Simulation summary

formula	symmetry	case	method	remark	result	experiment
Hf2CrIn	P4/mmm	+0.8% uniaxial strain along [100]	r²SCAN	-	average DOS within approximately ±0.2 eV of the Fermi level 0.614 states/eV per atom; mean Fermi velocity ⟨v_F⟩ 3.361 10⁵ m/s; strain energy per atom 0.584 meV/atom; uniaxial stress σ (positive in tension) 1.135 GPa	-
ThCdNAs	R-3m	uniaxial strain ∥ [11-20]: +1.5%	HSE06	-	length of lattice vector c 32.83 Å; mass per unit volume 8.586 g/cm^3; average nearest-neighbor distance ⟨d_NN⟩ 2.442 Å; distance from thorium to the closest atom in its first coordination shell 2.270 Å; maximum distance from Th to its first-shell neighbors 2.494 Å; mean lateral strain ε_lat -0.427 %	-
ScRhPt2	P4/mmm	-1% uniaxial strain along [100]	revTPSS	-	average DOS within approximately ±0.2 eV of the Fermi level 0.791 states/eV per atom; mean Fermi velocity ⟨v_F⟩ 4.436 10⁵ m/s; strain energy per atom 1.145 meV/atom; uniaxial stress σ (positive in tension) -2.186 GPa	-
KLiF2	R-3m	-	LDA	-	V/N 18.2 Å3/atom	-
Au₂HgGeTe₄	I-42m	uniaxial strain ∥ [100]: -1%	PET-MAD-S 1.6 (machine-learned potential)	-	V/N 31.7 Å3/atom	-
Cu2SnSiS4	I-42m	-	HSE06	-	average electron effective mass 0.57 m₀	-
ordered Ti₀.₇₅Zr₀.₂₅Ru	Pmmm	-	r²SCAN	-	formation energy per atom -0.78 eV atom⁻¹	-
CdSc₂SeTe₃	P1	-	HSE06	-	formation energy per atom -1.08 eV atom⁻¹	-
SrSnP₂O₈	C2/m	-	GW (G0W0 from r2SCAN)	-	calculated E_gap 6.90 eV	SrSnP2O8 (phase not stated): optical gap = 3.76 eV (UV absorption edge, UV-Vis absorption)
AgAlS₂	R-3m	-	GLLB-SC	-	calculated E_gap 2.98 eV	AgAlS2 (chalcopyrite, I-42d): band gap = 3.13 eV
V₃In	Pm-3n	-	PBEsol	-	lowest optical phonon frequency at Γ (imaginary shown as negative) 76.15 cm-1	-
Cu₂ZnSnS₂Te₂	Fmm2	2 GPa	HSE06	-	V/N 23.6 Å3/atom	-
Ca₃VN₃	Cmcm	-	r²SCAN	-	formation energy per atom -1.27 eV atom⁻¹	-
Ni₃SnN	Pm-3m	-	r²SCAN	-	V/N 11.6 Å3/atom	-
Ti₄MoPd₃	P4/mmm	-	r²SCAN	-	mass per unit volume 8.053 g/cm^3; average nearest-neighbor distance ⟨d_NN⟩ 2.702 Å; lattice parameter a 3.239 Å; length of lattice vector c 11.93 Å; ⟨d_NN⟩ (Mo site, 12-fold coordination) 2.857 Å	-
Ti₃Cu₄	I4/mmm	+2% biaxial strain in (001), no Poisson relaxation	PET-OMat-S (machine-learned potential)	-	strain energy per atom 9.651 meV/atom; average in-plane stress (tensile positive) 5.270 GPa	-
EuMn₂As₂	P-3m1	-	PBEsol	not the ground state	lowest optical phonon frequency at Γ (imaginary shown as negative) 111.8 cm-1	-
Ga₂AlN₂P	P3m1	under biaxial strain of -1% in the (11-20) plane	HSEsol	-	average DOS within approximately ±0.2 eV of the Fermi level 0.039 states/eV per atom	-
MoSi₃C₄	P3m1	-	optB88-vdW	-	average DOS within approximately ±0.2 eV of the Fermi level 0.172 states/eV per atom	-
monoclinic NiP₂	-	-	SCAN	doubtful: it includes the strain energy of another functional's geometry	relative energy (pyrite phase = 0) 16.46 meV/atom	-
Cd₂ZnS₂Te	P3m1	-	PBEsol	without LO-TO splitting	maximum zone-center phonon frequency (no LO-TO splitting) 295 cm-1	-
TiMnRhSn	F-43m	-	r2SCAN+rVV10	-	formation energy per atom -0.46 eV atom⁻¹	-
KMgRhH6	F-43m	-	MACE-MPA-0 (machine-learned potential)	without LO-TO splitting	maximum zone-center phonon frequency (no LO-TO splitting) 1866 cm-1	-
Ti₂V₂NiZn	I-4m2	-	r2SCAN+rVV10	-	V/N 13.9 Å3/atom	-